First-principles data

Be-doped wurtzite Zn0.67Mg0.33O with Be on 4.17% of cation sites, σ = 0, monodomain, single SQS configuration, Zn30Mg16Be2O48 by HSE06 (remark: the same calculation in r2SCAN+rVV10 missed its lab check) → d33 11.9 pm/V, d31 -5.4 pm/V, d15 -8.5 pm/V, effective d33,f of a film clamped by its substrate, along c 6.47 pm/V
wurtzite GaN with Nd on 33.3% of the cation sites, stress-free, one quasi-random Ga32Nd16N48 cell, single domain by PBEsol (remark: the same calculation in r2SCAN+rVV10 missed its lab check) → d33 14.4 pm/V, d31 -7.8 pm/V, d15 -10.1 pm/V, effective d33,f of a film clamped by its substrate, along c 6.47 pm/V
polar orthorhombic Pca21 phase of ZrO2 in which aluminum replaces 12.5% of the cations, filling consecutive cation planes normal to c one at a time, and 3.12% of the oxygen atoms are removed for charge balance, stress-free Zr28Al4O62 cell, monodomain, 1 = long axis, 3 = polarization direction with fluorite as the nonpolar reference by LDA (remark: not checked against measurements; uncertain, as one strain is very soft) → d33 -2.3 pm/V, d31 0.3 pm/V, d32 -3.4 pm/V, d15 -1.3 pm/V, d24 20.5 pm/V
ZrO2:Se in the polar Pca21 orthorhombic phase, 3.12% anion-site substitution, stress-free Zr32O62Se2 cell, monodomain, 1 = long axis, 3 = polarization direction with fluorite as the nonpolar reference by LDA (remark: not checked against measurements) → d33 -6.1 pm/V, d31 5.1 pm/V, d32 -9.7 pm/V, d15 -2.4 pm/V, d24 14.3 pm/V, effective d33,f of a film clamped by its substrate, along c -7.68 pm/V
wurtzite GaN with Sr on 8.33% of the cation sites and Hf on 8.33% of the cation sites, stress-free, one quasi-random Ga40Sr4Hf4N48 cell, single domain by LDA (remark: the same calculation in r2SCAN+rVV10 missed its lab check) → d33 5.0 pm/V, d31 -2.4 pm/V, d15 -4.5 pm/V, effective d33,f of a film clamped by its substrate, along c 3.25 pm/V
Pca2_1 Hf0.5Zr0.5O2:(Gd,Ti) with 6.25% Gd and 3.12% Ti on the cation sublattice and 1.56% charge-compensating V_O on the O sublattice, zero external stress, one Zr15Hf14Gd2TiO63 SQS supercell, one domain, index 1 for the long axis and 3 for the polar axis, pointing along P relative to fluorite by r2SCAN+rVV10 (remark: not checked against measurements; uncertain, as one strain is very soft; functionals disagree widely) → d33 -1.7 pm/V
polar Pca2₁ phase of ZrO2 with 6.25 cat.% Ge and 6.25 cat.% Sn, zero external stress, one Zr28Ge2Sn2O64 SQS supercell, one domain, index 1 for the long axis and 3 for the polar axis, pointing along P relative to fluorite by r2SCAN+rVV10 (remark: not checked against measurements; uncertain, as one strain is very soft) → d33 -4.7 pm/V, d31 -13.1 pm/V, d32 -3.2 pm/V, d15 -12.8 pm/V, d24 11.4 pm/V
polar orthorhombic (Pca21) Hf0.25Zr0.75O2 with Ba on 3.12% of the cation sites and compensating vacancies on 1.56% of the O sites, zero external stress, one Zr24Hf7BaO63 SQS supercell, one domain, index 1 for the long axis and 3 for the polar axis, pointing along P relative to fluorite by PBEsol (remark: not checked against measurements) → d33 -2.4 pm/V, d31 -2.2 pm/V, d32 -3.7 pm/V, d15 -3.3 pm/V, d24 8.2 pm/V, effective d33,f of a film clamped by its substrate, along c -4.34 pm/V
Ge-alloyed polar Pca2₁ Hf0.75Zr0.25O2 with Ge on 3.12% of cation sites, zero external stress, one Hf23Zr8GeO64 SQS supercell, one domain, index 1 for the long axis and 3 for the polar axis, pointing along P relative to fluorite by r2SCAN+rVV10 (remark: not checked against measurements) → d33 -2.2 pm/V, d31 -4.0 pm/V, d32 -2.0 pm/V, d15 -3.8 pm/V, d24 7.5 pm/V, effective d33,f of a film clamped by its substrate, along c -3.93 pm/V
polar orthorhombic (Pca21) Hf0.5Zr0.5O2 with Y on 6.25% of the cation sites and H on 3.12% of the anion sites, stress-free, one quasi-random Hf15Zr15Y2O62H2 cell, single domain, axis 1 the long one and 3 along the polarization as counted from fluorite by HSE06 (remark: not checked against measurements) → d33 -1.5 pm/V, d31 -3.5 pm/V, d32 -2.0 pm/V, d15 -3.2 pm/V, d24 6.0 pm/V, effective d33,f of a film clamped by its substrate, along c -3.12 pm/V